r²SCAN+rVV10 on rescaled r²SCAN geometries run on TaSi2 (P6222, no. 180), F at a vacancy trap on the Ta sublattice, F next to 2 Si, including the vacancy's formation, F taken from HF with release of H2, removed Ta referred to the pure element (remark: not checked against measurements) finished: E_sol (no ZPE) = 4.72 eV, dissolution energy with r2SCAN zero-point correction = 4.66 eV
HSE06 on r²SCAN geometries run on amorphous In-Ga-Zn-O (In:Ga:Zn = 4:1:1), O atom (bonded to 1 In, 1 Ga and 2 Zn; 3.07 Å from the defect) at interstitial H (charge -1; as a hydroxyl; nearest metals Ga at 2.5 Å, Zn at 2.7 Å, In at 2.7 Å, Zn at 3.1 Å and In at 3.2 Å) (remark: such values missed their lab check; a learned potential made the glass; it may ionize in a larger cell; metals trap two of the electrons, and in HSE06 such forms are almost never as stable as charge +1) finished: ¹⁷O quadrupole coupling constant (C_Q) = 4.22 MHz
DFT (r2SCAN) run on amorphous In-Zn oxide (In:Zn = 1:5), O atom (bonded to 4 Zn; 3.05 Å from the defect) at interstitial H (charge -1; as H on metal; nearest metals Zn at 1.6 Å, Zn at 1.7 Å, Zn at 2.7 Å, Zn at 2.8 Å and In at 2.8 Å) (remark: not checked against measurements; a learned potential made the glass; usually not the lowest form at this charge; without the cell's charged background, about 0.2 eV higher per unit of positive charge; with the core hole its sign may differ) finished: initial-state chemical shift of the O 1s binding energy from its mean in the defect-free film = -0.17 eV, initial-state chemical shift of the O 1s XPS binding energy from the same atom's defect-free value = -0.01 eV
r²SCAN+rVV10 run on bilayer of α-In2Se3-type In2S3 (fourfold side down) sliding from AbBcA BcCaB to AbBcA CaAbC stacking, sites lettered from the bottom, anions in capitals (remark: not checked against measurements; rough, as the gap is nearly or fully closed; a layer's own planes slip at some shifts, so it may keep its form only by symmetry; a change to the β form may be easier than sliding) finished: sliding barrier (out of AbBcA CaAbC stacking) = 22.60 meV per unit cell, sliding barrier per area (out of AbBcA CaAbC stacking) = 1.745 meV/Å², sliding barrier (out of AbBcA BcCaB stacking) = 18.51 meV per unit cell
B3LYP-D4/C-PCM run on second transition state in the aqueous cleavage of the Ga-O bond of Ga(OH)2(H2O)-OIn(OH)2(H2O) (a cluster model of an oxide of In, Ga, Zn or Sn, such as IGZO or ITO) by HF with H3O⁺, 3 further explicit waters, etchant at 1 mol/L, its parts already together, a path on which the metal first binds the new group; at this point: H transfer finished: distance between the central Ga and the leaving O = 2.173 Å, imaginary-mode frequency ν_i (magnitude) = 360 cm-1
DFT (r2SCAN) run on zinc blende Si0.5Ge0.5, defect pair of the F interstitial and the O interstitial, an ordered alloy, in its lowest form at each charge (remark: not checked against measurements) finished: lowest principal value of the defect elastic dipole, q = +1, Fermi energy at the valence-band maximum (expansion positive) = 7.0 eV, intermediate principal component of the defect elastic dipole in charge state +1, Fermi energy at the valence-band maximum, positive for a defect that expands the host = 13.0 eV, maximum principal elastic dipole, charge +1, E_F − E_VBM = 0 (positive for expansion) = 16.6 eV
r²SCAN molecular dynamics run on Si(100)-(2×1):Cl surface (one Cl per dimer atom) after substitution of F for Cl at 1.7 sites/nm², recoil ejection of F from the surface, kick along the outward normal to the F atom, which has 1 F-Si bond to the surface and lies 0.44 Å below the highest atom, 1.18 nm² cell at 0 K, one trajectory after a recoil of 6.889 eV finished: normal kinetic energy of the F atom at 6.74 fs = 5.21 eV, normal kinetic energy of the F atom at 14.89 fs = 3.27 eV, normal kinetic energy of the F atom at 25.29 fs = 1.91 eV, normal kinetic energy of the F atom at 36.22 fs = 1.26 eV, normal kinetic energy of the F atom at 52.19 fs = 0.86 eV, normal kinetic energy of the F atom at 70.47 fs = 0.70 eV
DFT-PBEsol run on TaPd2 (Immm, no. 71), r2SCAN structure, axes a < b < c finished: (ρ₀λ)_a, constant mean free path = 6.99 ×10⁻¹⁶ Ω m², (ρ₀λ)_b, constant mean free path = 8.06 ×10⁻¹⁶ Ω m², product of bulk resistivity and electron mean free path for current along c, with constant mean free path = 19.6 ×10⁻¹⁶ Ω m², ρ_0λ from the directionally averaged conductivity in the constant-mean-free-path approximation = 9.43 ×10⁻¹⁶ Ω m²
PBEsol on HSE06 geometries run on β-Si3N4, Ti interstitial, charge +2, spin 1, about S6 symmetry, nucleus: Si with 4 N at 1.70 to 1.77 Å, 2.84 Å from the atom with the most spin, mean of 6 alike (remark: the isotropic part lacks core polarization) finished: isotropic part of the ²⁹Si hyperfine tensor = -1.54 MHz, anisotropic HF interaction constant b for ²⁹Si (defined by A∥ = a + 2b) = -0.73 MHz
transition-state theory on rev-vdW-DF2//r²SCAN+rVV10 run on amorphous Si2N2O with 1.7 NH2, 3.4 OH and 3.4 NH per nm², reaction O-H* + Ge2H6 → O-GeH3* + GeH4, 1.18 nm² cell, gas at 10 Pa (remark: this method missed its lab check on sticking probabilities; a lower path may exist; its edge-sharing tetrahedra may be unusually reactive; one patch of a glass that a learned potential made; the saddle may be that of another motion; the slab has a lower form; with estimated vibrations) finished: log10 of the net turnover frequency in s⁻¹ at 150 °C, neglecting competing reactions = -15.7, log10 of the net turnover frequency in s⁻¹ at 250 °C, neglecting competing reactions = -12.8, log10 of the net turnover frequency in s⁻¹ at 350 °C, neglecting competing reactions = -10.8, log10 of the net turnover frequency in s⁻¹ at 450 °C, neglecting competing reactions = -9.3
DFT (r2SCAN) run on m-ZrO2, H dopant on an O site, on the 4e site with 3 Zr + 1 O neighbours at a mean 2.21 Å finished: Bader charge on H for defect charge state q = +1 = -0.63 e, Bader charge on H for defect charge state q = -1 = -0.69 e
HSE06-D3//r²SCAN+rVV10 run on AlCl3 adsorbed on GaN(0001), with H on three in four of the top Ga atoms, coverage 0.95 per nm², intact (remark: not checked against measurements; partly dissociated, with a bond stretched by over 18%; the slab has an unscreened polarization field; a bond of the surface opens) finished: adsorption energy with respect to 1/2 Al2Cl6(g) = -1.86 eV
PBEsol on r²SCAN geometries run on Au substituting for Ni in amorphous Zr61Ni39, mean over sites (remark: not checked against measurements; a learned potential made the glass; only 2 sites gave a value) finished: energy of substitution with Au and Ni chemical potentials taken from the bulk elements = -0.23 eV
a mean-field microkinetic model on rev-vdW-DF2 (worse than guessing on published processes) run on Ir(acac)(CO)2/HCOOH thermal ALD process for Ir on Ir(211), doses: 10 Pa for 2 s then 100 Pa for 10 s, with 5 s purges, acac: acetylacetonate (remark: this model missed its lab check; every site acts as a step edge in the model; the precursor already loosens a ligand as it lands; the model has no sink for the precursor's carbon, so any that stays limits growth; no sign that the precursor is stable; the precursor may go on decomposing, so the real window may end far lower; the film may be impure) finished: maximum ALD window temperature in a 50–400 °C scan = 400 °C
rev-vdW-DF2 run on substitutional Sb at the Si site 4.9 Å below the Ni/Si-terminated NiSi(111) surface, axes b < a < c (remark: this method missed its lab check on pure metals) finished: substitutional incorporation energy (Sb source: gaseous SbH3 minus 3/2 H2, Si sink: crystalline Si) = -0.02 eV
LAK + Boltzmann transport with a constant mean free path run on ZrIrSn (P-62m, no. 189), r2SCAN structure (remark: the same calculation in r2SCAN missed its lab check; so anisotropic that a polycrystal's value can lie far from the mean; numerically unsure, as it hardly conducts in one direction) finished: ordinary low-field Hall coefficient R_H for B ∥ a at 295 K (negative for electrons) = 16.2 ×10⁻¹⁰ m³/C, low-field ordinary R_H (295 K, H ∥ c) = 159 ×10⁻¹⁰ m³/C, directional mean of the ordinary Hall coefficient for ω_cτ ≪ 1 at 295 K (R_H < 0 for electrons) = 64.0 ×10⁻¹⁰ m³/C
PBE0-D3(BJ)/SMD//B3LYP-D4 run on aqueous cleavage of the Si-Si bond of SiH3-SiH3 (a cluster model of silicon) by water, 3 further explicit waters, in pure water, direct path with no adduct (remark: this method missed its lab check) finished: effective activation Gibbs energy at 25 °C (maximum rise above the lowest preceding minimum, reactants included) = 127.3 kJ/mol, base-10 logarithm of the per-bond Eyring rate (s⁻¹) in neat water at 25 °C = -9.5
optB88-vdW//rev-vdW-DF2 run on dissociation of adsorbed SiF2N(CH3)2 into SiFN(CH3)2* and F* on Si-terminated Mo3Si(110) (remark: not checked against measurements) finished: reaction energy relative to isolated adsorbed species, without coadsorbate interactions = 0.47 eV
DFT-PBEsol run on Ruddlesden-Popper-type Sr3Ti2O7 with 1 K and 1 Ta substituting for Sr and Ti, respectively, per 2 formula units, lowest arrangement found, stress-free, space group Amm2, the ideal Ruddlesden-Popper cell's axes a ≤ b (remark: the same calculation in PBEsol on the r2SCAN+rVV10 structure missed its lab check; its symmetry isn't settled) finished: electronic contribution to the permittivity along a = 5.21, b-axis optical permittivity = 5.21, electronic (ion-clamped) permittivity along c = 4.86
LAK on r²SCAN geometries run on amorphous InGaZnO4 (cooled at 3 K/ps), Zn atom (neighbours O at 1.89, 1.93, 2.09 and 2.23 Å; nearest metal Zn at 2.91 Å; 2.14 Å from the defect) at an O vacancy (charge +2; the missing O was bonded to 1 In, 1 Ga and 2 Zn; nearest metals Zn at 2.1 Å, Zn at 2.2 Å, Ga at 2.2 Å, In at 2.3 Å and Ga at 2.9 Å) (remark: such values missed their lab check; a learned potential made the glass) finished: ⁶⁷Zn quadrupolar coupling constant C_Q = -30.4 MHz, electric field gradient asymmetry parameter = 0.62
HSE06 (relaxed in HSE06) run on interstitial chlorine in amorphous indium gallium zinc oxide (In:Ga:Zn = 1:4:1), at a site where it rests at charge -1 as a chloride ion, with Cl bonded to Ga at 2.30 Å, In at 2.55 Å, Fermi level at the conduction band minimum, against ½Cl2 (remark: a learned potential made the glass; not checked against measurements; one site in one model; includes a lasting rearrangement of the glass) finished: E_form, charge state -1 = -0.76 eV
ωB97M-V//ωB97X-D3(BJ) run on gas-phase dissociation Ga(NEtMe)2⁺ → Ga(NEtMe)⁺ + NEtMe (remark: not checked against measurements) finished: ΔE of dissociation at 0 K = 2.43 eV
harmonic transition-state theory on r²SCAN+rVV10//rev-vdW-DF2 run on reaction Mo(CH3C(CH2)(CH3)N)((CH3)3CN)(N(CH3)2)2* → Mo((CH3)3CN)(N(CH3)2)2* + CH3C(CH2)(CH3)N* on Mo(110) (remark: the same calculation in rev-vdW-DF2 missed its lab check on barriers; only an estimate, as no saddle converged) finished: log10 of the forward rate constant in s⁻¹ at 200 °C = 4.2, log10 of the forward rate constant in s⁻¹ at 300 °C = 5.9, log10 of the forward rate constant in s⁻¹ at 400 °C = 7.2, log10 k_b (s⁻¹ per site, unit coverages) at 300 °C = -9.0
HSE06-D3//r²SCAN+rVV10 run on MgCp2 adsorbed on bare rutile SnO2(110), coverage 0.78 per nm², intact (remark: not checked against measurements; partly dissociated, with a bond stretched by over 18%; depends on the slab's thickness) finished: adsorption energy (negative if bound) = -3.49 eV
r²SCAN-D4/SMD//B3LYP-D4 with no outer waters and a literature proton hydration energy run on the aqueous half-reaction [Fe(CN)2(H2O)4]⁺ + e⁻ ⇌ [Fe(CN)2(H2O)4], ligand, in any protonation state: cyanide (remark: the same calculation in ωB97M-V/SMD missed its lab check; the method's mean absolute error on like measurements is 0.26 V) finished: standard reduction potential on the SHE scale = 0.79 V
vdW-DF2 run on iPrOH adsorbed on Ru(0001), with a full layer of H in fcc hollows, coverage 0.99 per nm², intact (remark: not checked against measurements) finished: adsorption energy (negative if bound) = -0.33 eV
PBEsol ΔSCF on HSE06 geometries run on Si3N4 on the polar faces of Al0.25Ga0.75N, N atom (bonded to 1 Si at 1.94 Å and 3 Ga at 1.97 to 2.13 Å; 1.9 Å from the defect's centre; 0.6 Å into the Al0.25Ga0.75N from the interface at the N face (000-1) of Al0.25Ga0.75N) at a Si dangling bond (backed by three N) (charge +1; 0.6 Å into the amorphous Si3N4 from the interface at the N face (000-1) of Al0.25Ga0.75N) in a stack (remark: atoms' shifts narrowly missed their lab check; one small model of the interface) finished: N 1s core-level shift relative to the mean binding energy inside defect-free Al0.25Ga0.75N = 0.96 eV, N 1s ΔBE (initial-state part, ref. mean BE inside Al0.25Ga0.75N without the defect) = 1.23 eV, N 1s final-state shift vs. the average peak position in the interior of the pristine Al0.25Ga0.75N = -0.27 eV
r²SCAN+rVV10 run on initially unpassivated aluminum (100) surface with hydrogen adsorbed to an areal density of 6.3 atoms/nm², removal of one surface atom as AlH3(g), 1.27 nm² cell (remark: not checked against measurements; an upper bound) finished: energy required for removal at the least strongly held site found, any ligands being taken from the surface = 2.10 eV
ωB97M-V//r²SCAN+rVV10 run on a-HfF4, reaction Hf* + 4 F* + 3 HBr(g) → Hf vacancy + HfFBr3(g) + 3 HF(g) at a top Hf atom (originally bonded to 6 F), 1.39 nm² cell (remark: r2SCAN+rVV10 missed its lab check on which materials etch; one site of one small amorphous model) finished: overall reaction energy per atom removed = 3.62 eV
DD-RSH-CAM run on wurtzite CdS (P63mc, no. 186), P dopant on a S site (remark: a charge may not be stable; this method missed its lab check) finished: (+4/+3) charge transition level above the VBM = 0.09 eV, (+4/+3) charge transition level below the CBM = 2.72 eV, (+1/0) charge transition level above the VBM = 0.97 eV, (+1/0) charge transition level below the CBM = 1.84 eV, (0/-1) charge transition level above the VBM = 1.20 eV, (0/-1) charge transition level below the CBM = 1.61 eV; vs experiment: CdS (P63mc): defect level above the valence band = 600 meV (for P, acceptor, deeper of two listed levels), defect level above the valence band = 600 meV (for P, acceptor)
transition-state theory on r²SCAN+rVV10 with rev-vdW-DF2's prefactor run on single chromium adatom on the clean tantalum-terminated (0001) surface of θ-TaN (remark: this method missed its lab check on barriers; the program warned about an electronic state; the slab's magnetism may be an artefact; only a scale, as the barrier is under 3 kT) finished: per-path rate constant for hopping in the lowest-barrier direction at 250 °C = 2.4e+11 s⁻¹, per-path rate constant for hopping in the lowest-barrier direction at 400 °C = 3.8e+11 s⁻¹
PBEsol + non-self-consistent spin-orbit coupling on rescaled r²SCAN geometries run on ZrN (Fm-3m, no. 225), free-standing (100) slab, 1.83 nm thick,, 8 atomic layers, 300 K, current along [011] (remark: not checked against measurements) finished: width-normalised Sharvin conductance G_Sh/W = 23.9 G₀/nm, Sharvin conductance per unit cross section G_Sh/A = 1.02 ×10¹⁵ S/m², ballistic conductance per unit area relative to bulk = 0.892, conductivity relative to bulk at the same constant relaxation time = 0.820